Computed values

compound & space group & functional & remark & formation energy [eV per atom] \\
\hline
Ti$_{3}$Ta$_{3}$C$_{4}$Si$_{2}$ & P3m1 & PBE & - & -0.77 \\
CdZnSnGeO$_{6}$ & R3 & PBEsol & - & -1.57 \\
W2SSe3 & P21/m & LDA & doubtful: it includes the strain energy of another functional's geometry & -0.71 \\
HgCdSeTe & I$\bar{4}$m2 & SCAN & doubtful: it includes the strain energy of another functional's geometry & -0.37 \\